First-principles data

As dangling bond (backed by one As, one Ga and one In) with added OH near the interface of Al₂O₃ on As-terminated In₀.₅Ga₀.₅As(001), within In₀.₅Ga₀.₅As at 1.3 Å from interface 2, formed by Al₂O₃ and the lower In₀.₅Ga₀.₅As(001) surface terminated by arsenic by hybrid DFT (HSE06) (remark: one site in one model; a metastable level; a lower structure may be missing; the passivant also bonds to other atoms; the passivant doesn't stay bonded at the defect; the defect moves or rebonds away from this site; its depth differs with its charge; this method missed its lab check) => transition level above valence band of In0.5Ga0.5As (0/-1) 0.47 eV